1. surface reaction Ir(acac)(ads) → Ir(CH3C(O)CHC(CH2)O)(ads) + H(ads) on Ir(100), acac: acetylacetonate: harmonic transition-state theory on optB88-vdW//rev-vdW-DF2 (remark: the same calculation in rev-vdW-DF2 missed its lab check on barriers) log10 of the forward rate coefficient in s⁻¹ at 200 °C 7.0, log10 of the forward rate coefficient in s⁻¹ at 300 °C 8.0, log10 of the forward rate coefficient in s⁻¹ at 400 °C 8.7, log₁₀(k_−1/s⁻¹), reverse step, per site with θ = 1 for each reacting adsorbate, T = 300 °C 2.9
2. Rh(CH2CHCH2)2 + H → Rh(CH2CHCH2) + CH3CHCH2 reaction with all species adsorbed on Rh(100): harmonic transition-state theory on rev-vdW-DF2 (remark: this method missed its lab check on barriers; the saddle is only one stage's, and another may be higher; DFT didn't follow the whole path) common logarithm of the rate constant of the forward reaction in s⁻¹ per site, at 200 °C and unit coverages 3.3, common logarithm of the rate constant of the forward reaction in s⁻¹ per site, at 300 °C and unit coverages 5.0, common logarithm of the rate constant of the forward reaction in s⁻¹ per site, at 400 °C and unit coverages 6.2, log₁₀(k_−1/s⁻¹), reverse step, per site with θ = 1 for each reacting adsorbate, T = 300 °C 8.6